First-principles data

We ran r2SCAN+rVV10//rev-vdW-DF2 on the reaction MoO2(CH3)Br* + H* → MoO2Br* + CH4* on Mo(111) (remark: this method puts whole depositions too far uphill) and found that its surface reaction energy ΔE, each adsorbate in its own cell is 0.12 eV.
When the reaction GeH3* → GeH2* + H* (decomposition of an adsorbed fragment; the group's H moves to a surface Si atom that is two bonds from its site, and its Ge atom bonds to a surface Si atom that is bonded to its site) at the two atoms of one dimer (Si-GeH3 and Si-H) on otherwise clean Si(001)-2×1, strained by +3.0% in its plane (2.51 nm² cell) is calculated with rev-vdW-DF2//r2SCAN+rVV10 (remark: not checked against measurements; a bare dimer is flat rather than buckled in some state; on this stretched face a flat dimer may be lower; the path was followed in a higher electronic state), the energy change of the reaction is 0.03 eV.
We ran r2SCAN+rVV10//rev-vdW-DF2 on the reaction CH3NCHC* → CH2NCHC* + H* on Co/Si-terminated CoSi(100) (remark: not checked against measurements; the slab's lower magnetic state isn't used) and found that its surface reaction energy ΔE, each adsorbate in its own cell is 0.88 eV.
When the reaction SiBrCl2* → SiBrCl* + Cl* on Si-terminated TaSi2(10-12) is calculated with rev-vdW-DF2 (remark: not checked against measurements), the surface reaction energy ΔE, each adsorbate in its own cell is -0.18 eV.
We ran rev-vdW-DF2 on MoF6* + SiH3* → MoF5* + SiH3F* on tetragonal MoSi2(112) (Si termination) (remark: this method puts whole depositions too far uphill) and found that its surface reaction energy ΔE, each adsorbate in its own cell is -0.08 eV.
We ran r2SCAN+rVV10 on the reaction HfCl4 → HfCl3* + Cl* at a full inhibitor layer of aniline (bound by aniline + OH* → C6H6N* + H2O; 3.8 per nm²), less one molecule per cell, on disordered RuO2 layer on Ru(0001), with 3.8 OH per nm² (a model of ruthenium's native oxide) (1.57 nm² cell) (remark: not checked against measurements; one patch of a glass that a learned potential made) and found that its E(adsorbed products) − E(separated reactants) is -2.90 eV.
We ran rev-vdW-DF2 on the fragmentation of adsorbed Al(C2H5)2F into Al(C2H5)F and C2H5 adspecies on Al-terminated Al3Ta(110) (remark: this method puts whole depositions too far uphill) and found that its surface reaction energy ΔE, each adsorbate in its own cell is 0.23 eV.
We ran rev-vdW-DF2 on the surface reaction BH3(ads) + F(ads) → BH2(ads) + HF(ads) on Ru(0001) (remark: not checked against measurements) and found that its surface reaction energy ΔE, each adsorbate in its own cell is 0.87 eV.
We ran r2SCAN+rVV10//rev-vdW-DF2 on the reaction SiBr* → Br* + Si* on W(110) (remark: not checked against measurements) and found that its surface reaction energy ΔE, each adsorbate in its own cell is -0.96 eV.
We ran r2SCAN+rVV10 on the reaction O-H* + RuCpEt(CO)2 → O-RuEt(CO)2* + CpH (RuCpEt(CO)2 = dicarbonyl(cyclopentadienyl)(ethyl)ruthenium) at a full inhibitor layer of (dimethylamino)trimethylsilane (bound by SiMe3(NMe2) + H* → SiC3H9* + C2H7N; 2.8 per nm²) on amorphous SiO2 surface bearing 4.1 OH groups per nm² (1.45 nm² cell) (remark: not checked against measurements; one patch of a glass that a learned potential made; the slab has a lower form) and found that its E(adsorbed products) − E(separated reactants) is 2.11 eV.
We ran RPBE//rev-vdW-DF2 on CH3OH(ads) → CH3O(ads) + H(ads) on IrAl(110) with mixed Al/Ir termination (remark: not checked against measurements) and found that its surface reaction energy ΔE, each adsorbate in its own cell is -0.41 eV.
We ran rev-vdW-DF2 on the reaction Ir(EtCp)(CO)2* + H* → Ir(CO)2* + EtCpH* on Ir(111) (EtCpH: 1-ethylcyclopentadiene) (remark: this method puts whole depositions too far uphill) and found that its surface reaction energy ΔE, each adsorbate in its own cell is 0.17 eV.